Computed values

Crystal & Method & Remark & Thermodynamically stable charge state with the Fermi level at mid-gap [e] & Highest accessible stable charge state q [e] & Smallest stable q (signed) [e] \\
\hline
B_i (intralayer) in free-standing monolayer 1T-HfS2 & HSE06 & a further charge may be stable; a charge is only barely stable & 1 & 2 & -1 \\